First-principles data

r²SCAN+rVV10 predicts that the reaction N-H* + WF6 → N-WF5* + HF on amorphous Si3N4 with 4.3 NH2 and 4.3 NH per 100 Å² of surface (1.16 nm² of surface per supercell) (remark: its edge-sharing tetrahedra may be unusually reactive; one patch of a glass that a learned potential made; the slab has a lower form) has a length of the new W-N bond in the product of 1.90 Å.